HSE06 run on CsI2Br [Pnma], (001) surface, 9.7 Å film finished: computed E_gap = 3.08 eV
r2SCAN run on CuRbO₂(1 0 0) [C2/c, #15], d_slab = 12.7 Å finished: surface energy per unit area = 0.50 J m⁻²